[PBE+D3(BJ)] rhombohedral Hf2TiSe6 (No. 148), two-dimensional (2D) nanosheet, 1-layer-thick film: enthalpy of formation = -1.14 eV atom⁻¹
[PBE0@PBE] InGaAl2N4 (I-4): calculated band-gap energy = 3.93 eV
[GGA-PBE] B3AlP2As2 (Cm), (010) surface, 6.8 Å film: calculated lowest direct band-gap energy E_dir = 0.710 eV
[DFT-LDA] orthorhombic perovskite barium metaplumbate: Voigt–Reuss–Hill shear modulus = 33.39 GPa, isotropic Young's modulus in the Voigt–Reuss–Hill (VRH) scheme = 91.59 GPa, Poisson's ratio from the Hill-averaged bulk and shear moduli = 0.371, polycrystalline longitudinal sound velocity = 4.424 km s⁻¹, speed of sound (shear waves, polycrystal) = 2.000 km s⁻¹, Debye temperature (elastic) = 268.6 K [experiment: BaPbO3 (phase not stated): Debye temperature = 166 K (oxygen-deficient, n-type)]